Simulation summary

C₁₀H₁₂Cl₂N₄O₂Zn [P1̄, triclinic] by r2SCAN+rVV10 → E_above_hull 219 meV/atom, cohesive energy (E_coh) 4.65 eV per atom, density ρ 1.83 g/cm^3
AgCu₂SiSe₄ [I4̄2m, tetragonal] by DFT-r2SCAN → centroid of the occupied Se 4p PDOS (EF = 0) -3.39 eV
Ti₃WCo₂ [P4/mmm, tetragonal] by DFT-r2SCAN → net spin moment 0.21 Bohr magnetons per atom
Y5Au2Bi [I4/mcm] by DFT-r2SCAN → modulus of rigidity 25.6 GPa, elastic modulus 68.0 GPa, Poisson's ratio 0.33, density ρ 8.00 g/cm^3, inverse volume compressibility 65.1 GPa, A^U 0.77
MgTi₂Ta [P4/mmm, tetragonal] by DFT-r2SCAN → volume-normalised absorption cross-section of a small spherical particle in water over 400–700 nm 16 μm²/μm³, volume-normalised absorption cross-section of a small spherical particle in water over 700–1350 nm 5.0 μm²/μm³
V2MoSe6 [C2/m] by r2SCAN+rVV10 → ΔEf -0.74 eV per atom
Cs₂Pt(CN)₄Cl₂ [C2/c, monoclinic] by DFT-r2SCAN → mean Bader atomic volume of cesium 40.0 Å^3, mean Bader atomic volume of platinum 14.3 Å^3, mean Bader atomic volume of carbon 10.9 Å^3, mean Bader atomic volume of nitrogen 23.8 Å^3, mean Bader atomic volume of chlorine 33.1 Å^3
NaZnMoF₆ [P3̄1c, trigonal] by r2SCAN+U → electron density-of-states effective mass 0.63 m0, effective density of states in the conduction band at room temperature 1.3e+19 cm^-3, energy separation to the next conduction band of the same spin 0.75 eV, hole DOS mass mdh 23 m0, valence band effective density of states Nv at room temperature 2.8e+21 cm^-3, energy offset ΔE to the next same-spin valence band 0.00 eV
Zr₂AlSi [P2₁/m, monoclinic] by DFT-r2SCAN → lightness (L*) 74, CIELAB a* (+ red, − green) 0.00, CIE b* 1, C*ab 1
RbCoOs₂O₈ [C2/m, monoclinic] by r2SCAN+U → EFG Vzz (Rb) -6.09 ×10²¹ V/m², Rb quadrupolar asymmetry parameter ηQ 0.04, absolute value of the nuclear quadrupole coupling constant of rubidium 19.6 MHz, highest pure quadrupole resonance frequency of rubidium 9.83 MHz, EFG Vzz (Co) 9.39 ×10²¹ V/m², Co quadrupolar asymmetry parameter ηQ 0.44
MnTaWO₆ [P4₂nm, tetragonal] by DFT-r2SCAN → Néel point 159 K, T_ord (mean field) 256 K, Curie-Weiss temperature θCW -43 K, magnon bandwidth 153 meV, maximum magnon velocity 8.5 km s⁻¹, smallest spin wave velocity 6.1 km s⁻¹
CaLaSeS [R3m, rhombohedral] by r2SCAN+rVV10 → width of the photon-energy range with hyperbolic dispersion 0.00 eV, ⟨ε2^inter⟩ (800–2500 nm) 3.7